scalar-relativistic r2SCAN predicts that an isolated pair of neutral Br and W atoms (lowest electronic state found, relative to the separate atoms) (remark: not checked against measurements; lacks spin-orbit coupling, which matters here) has an interaction energy at a separation of 1.1 Å of 132.7 eV, an interaction energy at a separation of 1.2 Å of 86.17 eV, an interaction energy at a separation of 1.3 Å of 55.08 eV, an interaction energy at a separation of 1.4 Å of 34.98 eV, an interaction energy at a separation of 1.5 Å of 21.82 eV and an interaction energy at a separation of 1.6 Å of 12.85 eV. scalar-relativistic Hartree-Fock gives an isolated pair of neutral Ge and Kr atoms (lowest electronic state found, relative to the separate atoms) (remark: not checked against measurements) an interaction energy at a separation of 1.2 Å of 65.44 eV, an interaction energy at a separation of 1.3 Å of 45.11 eV, an interaction energy at a separation of 1.4 Å of 31.18 eV, an interaction energy at a separation of 1.5 Å of 21.63 eV, an interaction energy at a separation of 1.6 Å of 15.07 eV and an interaction energy at a separation of 1.8 Å of 7.451 eV. scalar-relativistic ωB97M-V gives the He–Cr pair (neutral atoms, isolated) (lowest-lying state found, measured from the free-atom dissociation limit) (remark: not checked against measurements) an interaction energy at a separation of 2 Å of 0.427 eV, an interaction energy at a separation of 2.2 Å of 0.298 eV, an interaction energy at a separation of 2.4 Å of 0.213 eV, an interaction energy at a separation of 2.6 Å of 0.153 eV and an interaction energy at a separation of 2.8 Å of 0.107 eV. scalar-relativistic r2SCAN predicts that the B–C pair (neutral atoms, isolated) (lowest-lying state found, measured from the free-atom dissociation limit) (remark: not checked against measurements) has an interaction energy at a separation of 1.2 Å of -3.117 eV.